binary-encounter-Bethe (BEB) theory on G0W0 levels//ωB97X-D3(BJ) gives gaseous BaI (name: barium monoiodide) (remark: this method missed its lab check; too low, as an outer core shell is left out) a peak total electron-impact ionization cross section of 13.3 Å².
HSE06 gives the Zr<sub>Al</sub>–H<sub>i</sub> pair in aluminum nitride (charge +1, spin 1/2, about Cs symmetry, nucleus: Al with 4 N at 1.88 to 1.90 Å, 3.92 Å from the atom with the most spin, mean of 2 alike) (remark: this charge is never the stable one; the sign means little, as η is near 1) a quadrupole coupling eQVzz/h of ²⁷Al of 1.97 MHz and a field-gradient asymmetry η of 0.90.